First-principles data

According to PBEsol ΔSCF on r2SCAN+rVV10 geometries, an N atom (in a molecule with no bond to the surface; bonded to 2 H and C; accepting an H bond from O, donating an H bond to O) of intact adsorbed (3-aminopropyl)triethoxysilane on α-cristobalite SiO2(101) with 4.9 single silanols per nm² (coverage 0.61 per nm²) (remark: not checked against measurements) has a core-level N 1s binding-energy shift (relative to N bonded to 2 H and C in gaseous APTES) of 0.41 eV. At the HSE06 ΔSCF on r2SCAN+rVV10 geometries level, an N atom (in C9H24HfN3; bonded to 2 C and Hf; accepting an H bond from N; one of 3 alike) of the adsorbed product of the step N-H* + Hf(NEtMe)4 → N-Hf(NEtMe)3* + HNEtMe on β-Si3N4(0001) (6.0 NH2/nm², 6.0 NH/nm²) (surface coverage 0.67 nm⁻²) (remark: not checked against measurements; the product may have lower forms) shows a N 1s binding energy shift vs. N bound to 2 C and Hf in gaseous TEMAH of -1.50 eV. At the PBEsol ΔSCF on r2SCAN+rVV10 geometries level, an N atom (bonded to 2 C and Zr; accepting an H bond from O) of intact adsorbed Zr(NMe2)4 on amorphous HfO2 with 6.7 OH groups/nm² (surface coverage 0.84 nm⁻²) (remark: not checked against measurements; one small patch, and a learned potential made the glass; at best metastable, as a reacted form is lower; a bond of the surface opens) shows a core-level shift (CLS) of N 1s relative to N with 2 C and one Zr as bonded neighbours in the isolated Zr(NMe2)4 molecule of -0.27 eV. At the PBEsol ΔSCF on r2SCAN+rVV10 geometries level, a surface N atom (bonded to 4 Al; 2.2 Å below the surface's top heavy atom; one of 7 alike) of AlN(0001) slab with three F adatoms per four first-layer Al atoms (remark: its lab check passed, but had no case like this; the slab has an unscreened polarization field; the slab's own field lowers the top's lines by roughly 0.55 eV against the substrate's) shows a N 1s core-level shift with respect to the substrate line of 0.06 eV.